Calculated properties

formula; symmetry; case; functional; electron work function [eV]
B27-TiB; -; (210) surface plane; r²SCAN; 4.21
GaNi₂Ac₂; Immm; (100) surface plane, no spin; r²SCAN; 2.19
LiTa4Os5; C2/m; (510) surface; r²SCAN; 4.79
WKO₃; P6₃/mmc; (11-22) surface plane; r²SCAN; 3.52
Nb5Ge3C; P63/mcm; (10-12) surface; r²SCAN+rVV10; 4.03
Nb4N5; I4/m; (100) surface; PBEsol; 3.82
Ti₂Hf; P6/mmm; (11-21) surface plane; r²SCAN; 3.45
Al₂PdOs₃ZrHfBa; Pmmn; (001) surface plane; PBEsol; 2.21
Zr₂Hf₂CsN₅; P-3m1; (0001) surface plane; r²SCAN+rVV10; 2.35
BePt₈; I4/mmm; (301) surface plane; r²SCAN; 5.56
AcSi₂; I4₁/amd; (105) surface plane; r²SCAN+rVV10; 3.47
Sc2NiGe6; Cmce; (110) surface, no spin; r²SCAN+rVV10; 4.28